First-principles data

Calculations on the reaction Mo(N(CH3)2)4* → Mo(N(CH3)2)3* + N(CH3)2* on Mo(110) precovered with 24.0 B per nm² (A = 1.75 nm²) with RPBE//rev-vdW-DF2 (remark: the saddle has no imaginary mode on a rigid slab; the surface itself rearranges; the search may have missed a lower arrangement of the layer; the top lies below the separated reactants or products) yield a barrier height from the adsorbed reactant to the transition state of -0.07 eV and an ETS − E(gas-phase reactant) of -1.05 eV.